Computed values

* HfAgGe2 (hafnium silver germanide) in P4/nmm: PBEsol (remark: without LO-TO splitting) highest phonon wavenumber at q = 0 (without LO–TO splitting) 213 cm^-1
* alpha-caesium perrhenate in I4_1/amd, (001)-oriented surface, d_slab = 14.7 Å: BLYP (remark: doubtful: it includes the strain energy of another functional's geometry) E_surf 0.06 J/m²
* MgCd5S6 (magnesium cadmium sulfide) in P3m1, neutral missing Cd atom (site 3 of 5), 48 atoms per supercell: AK13 cell spin magnetic moment 1.926 μB, max. atomic spin moment ms 0.315 μB
* Co3Ni8 intermetallic in C2/m, (100)-oriented surface, d_slab = 7.5 Å: PBEsol mean density of states in a window of roughly ±0.2 eV centred on EF 1.324 states/eV per atom, spin polarisation of the electronic states near the Fermi level -74.68 %, max. atomic spin moment ms 1.875 μB
* CsLiHgSe2 in Cmme, Ga substituting for Hg, 1 in 6: PBEsol substitution energy E_sub 0.54 eV
* Sr3RuC4 (strontium ruthenium carbide) in C2/m, (010)-oriented surface, d_slab = 7.5 Å: HSE06 theoretical VBM–CBM gap 0.00 eV
* SrLaAgSe3 (strontium lanthanum silver selenide) in C2/m, neutral Ag-on-La antisite, relative to the pure elements, supercell of 36 atoms: HSE06 (remark: doubtful: it includes the strain energy of another functional's geometry) E_form 7.00 eV
* lead diselenide in I4/mcm, (100)-oriented surface, d_slab = 9.6 Å: HSE06 (remark: doubtful: it includes the strain energy of another functional's geometry) E_surf 0.33 J/m²
* In6P3AsSb2 in Pm, neutral missing In atom (site 4 of 6), 24 atoms per supercell: HSE06 theoretical HOMO-LUMO gap 0.000 eV, cell spin magnetic moment 1.001 μB, max. atomic spin moment ms 0.142 μB
* MoPtPdNi intermetallic in P4mm, (110)-oriented surface, d_slab = 5.7 Å: PBEsol vacuum work function 5.01 eV
* ZnGeO3 in Pnma, Bi substituting for Ge, 1 in 8: r²SCAN unit cell dimension a 5.153 Å, b lattice parameter 7.469 Å, unit cell dimension c 5.058 Å, mean dopant-site bond length (CN = 6) 2.168 Å, volume change per atom 5.035 %
* Mo3TaS4Te4 in Pm, neutral Mo-on-Te antisite (site 2 of 4), relative to the pure elements, supercell of 24 atoms: PET-OMat-S (machine-learned potential) (remark: doubtful: it includes the strain energy of another functional's geometry) E_form 3.63 eV
* HgSbTeI in Cm, substitutional In on the Hg site, substitution level 1/6: r²SCAN unit cell dimension a 12.29 Å, b lattice parameter 4.443 Å, unit cell dimension c 5.317 Å, mean dopant-site bond length (CN = 2) 2.836 Å, volume change per atom -1.065 %
* Cu2HgSnTe4 in I-42m, As substituting for Hg, 1 in 4: vdW-DF2 theoretical HOMO-LUMO gap 0.000 eV
* YMnNi4 intermetallic in F-43m: PBEsol+DMFT largest lasting magnetic moment of any d shell in the paramagnetic regime 3.858 μB, largest instantaneous d-shell magnetic moment 3.953 μB
* Sc3Cu intermetallic in Pnma, (010)-oriented surface, d_slab = 8.7 Å: PBEsol E_surf 1.55 J/m²